{"formula": "rocksalt ytterbium monosulfide", "xc": "r2SCAN meta-GGA", "remark": "doubtful", "calculated E_g [eV]": 0.00, "experimental value": "band gap 1.0 eV (approximate value)"}
{"formula": "MoReS2Te2(1 1 0) surface", "sg": "Imm2", "case": "5.1 Å film", "xc": "PET-MAD-S 1.6 (machine-learned potential)", "γ_surf [J/m²]": 0.60}